Formula  Case  Functional  Remark  Result
an O vacancy with added H near the interface of amorphous Al2O3 on amorphous SiO2  5.2 Å into the amorphous Al2O3 from interface 1  TASK  one site in one model; a metastable level in HSE06; the glass itself may hold the carrier; includes a wider rearrangement of the stack; its depth differs with its charge; the same calculation in HSE06 missed its lab check  (+1/0) charge transition level above the VBM of amorphous Al<sub>2</sub>O<sub>3</sub> 5.77 eV
interstitial H near the interface of Al2O3 on In-terminated InAs(001)  2.0 Å into the InAs from interface 2, the lower cation-terminated (001) face of InAs against Al2O3, bonded to 1 As at charge +1, bonded to 1 In at charge -1  HSE06  one site in one model; one charge is only metastable; includes a wider rearrangement of the stack; not converged with the cell's size; this method missed its lab check  (+1/-1) charge transition level above the VBM of amorphous Al<sub>2</sub>O<sub>3</sub> 2.83 eV; E<sub>C</sub> − E<sub>t</sub> (+1/-1, a-Al<sub>2</sub>O<sub>3</sub>) 2.61 eV
near-interfacial arsenic vacancy in the Al<sub>2</sub>O<sub>3</sub>/In<sub>0.5</sub>Ga<sub>0.5</sub>As(110) system  3.1 Å deep in In<sub>0.5</sub>Ga<sub>0.5</sub>As, measured from interface 1 (upper (110) face of In<sub>0.5</sub>Ga<sub>0.5</sub>As against Al<sub>2</sub>O<sub>3</sub>), 2 Ga + 2 In neighbours  HSE06  one site in one model; one charge is only metastable; not converged with the cell's size; this method missed its lab check  (+2/+1) charge transition level above the VBM of amorphous Al<sub>2</sub>O<sub>3</sub> 3.75 eV; E<sub>C</sub> − E<sub>t</sub> (+2/+1, a-Al<sub>2</sub>O<sub>3</sub>) 1.68 eV
an O vacancy near the interface of orthorhombic Hf0.5Zr0.5O2(100) on amorphous Al2O3  2.1 Å into the orthorhombic Hf0.5Zr0.5O2 from interface 1, at a site bonded to 2 Hf + 1 Zr  HSE06  one site in one model; this method missed its lab check  (+1/0) charge transition level above the VBM of amorphous Al<sub>2</sub>O<sub>3</sub> 4.15 eV; E<sub>C</sub> − E<sub>t</sub> (+1/0, a-Al<sub>2</sub>O<sub>3</sub>) 1.29 eV; ε(0/-2) − E<sub>VBM</sub> (orthorhombic Hf<sub>0.5</sub>Zr<sub>0.5</sub>O<sub>2</sub>) 5.33 eV; (0/-2) CTL below the CBM of orthorhombic Hf<sub>0.5</sub>Zr<sub>0.5</sub>O<sub>2</sub> 0.24 eV; (0/-2) charge transition level above the VBM of amorphous Al<sub>2</sub>O<sub>3</sub> 5.04 eV; E<sub>C</sub> − E<sub>t</sub> (0/-2, a-Al<sub>2</sub>O<sub>3</sub>) 0.40 eV
O-site N near the a-Al<sub>2</sub>O<sub>3</sub>/a-InGaZnO<sub>4</sub> interface  d = 1.8 Å from interface 2 into a-InGaZnO<sub>4</sub>, first shell 2 In / 2 Zn  HSE06  one site in one model; the glass itself may hold the carrier; includes a wider rearrangement of the stack; not converged with the cell's size; an unsure charge correction; this method missed its lab check  (+4/-1) charge transition level above the VBM of amorphous Al<sub>2</sub>O<sub>3</sub> 2.02 eV; E<sub>C</sub> − E<sub>t</sub> (+4/-1, a-Al<sub>2</sub>O<sub>3</sub>) 3.42 eV